Computed values

| Crystal | Symmetry | experiment | Functional | Remark | Calculated bandgap [eV] |
|---|---|---|---|---|---|
| TiPdAg2O6 | C2/m, #12 | - | HSE06 | - | 1.62 |
| cubic Laves phase erbium dialuminide | - | - | r2SCAN | 4f levels left out | 0.00 |
| CdEr2S4 | Fd-3m, #227 | band gap 1.8 eV (spinel) | HSE06 | 4f levels left out | 2.01 |
| Bi2CuLa | I4/mmm, #139 | - | r2SCAN | - | 0.00 |
| CsSb4O6Cl | P6/mmm, #191 | - | HSE06 | - | 3.86 |
| Sn2Ni6Si | P-62m, #189 | - | r2SCAN | - | 0.00 |
| Ac3SbSe3 | R3c, #161 | - | r2SCAN+rVV10 | - | 1.10 |
| rock-salt ZnS | Fm-3m | ZnS (β, zincblende, F-43m): band gap 3.84 eV | DD-RSH-CAM with spin-orbit coupling | - | 1.08 |
| BiTlO2Cl2 | Pmma, #51 | - | optB86b-vdW | - | 0.88 |
| WK3P3 | Cmce, #64 | - | HSE06 | - | 0.00 |
| rock-salt cerium(III) nitride | - | band gap 0 eV (a metal, no gap) | HSE06 | - | 0.00 |
| MoB2P4 | P6_3/mmc, #194 | - | r2SCAN | - | 0.65 |
| W2Se2IBr | P-4m2, #115 | - | HSE06+D3 | - | 1.86 |
| RbGe2F5 | Ima2, #46 | - | r2SCAN+rVV10 | - | 4.10 |
| BeCu2SiSe4 | I-42m, #121 | - | HSE06 | - | 1.71 |
| zinc-blende copper monobromide | - | band gap 2.91 eV (zinc blende, 300 K) | HSE06 | - | 2.20 |
| YTlSe2 | R-3m, #166 | - | HSE06 | - | 1.75 |
| Pb3Mg4TiO12 | R3 | - | r2SCAN | - | 1.85 |
| Zr2Br6Cl | C2/m, #12 | - | HSE06 | - | 1.20 |
| V2MgBaNa2O8 | P-3m1, #164 | - | PBE0 | - | 6.17 |
| lithium magnesium orthophosphate | Cmcm, #63 | - | HSE06 with spin-orbit coupling | - | 7.34 |
| GaTeI | Pmn21 | - | HSE06 | - | 2.18 |
| CuLaC | C2/m, #12 | - | r2SCAN | - | 0.00 |
| AuBaP | Cmcm, #63 | - | HSE06 | - | 0.22 |